Simulation summary

Crystal	Symmetry	Case	Method	Remark	Result
orthorhombic Y-Pd-Au compound YPd₃Au₄	Immm, #71	(1 0 0) facet, film 5.9 angstroms in thickness	DFT-HSE06	doubtful: it includes the strain energy of another functional's geometry	surface energy per unit area 1.32 J/m^2
BaCaPdO3	C2/c	-	DFT-r2SCAN	-	volume 15.5 Å^3/atom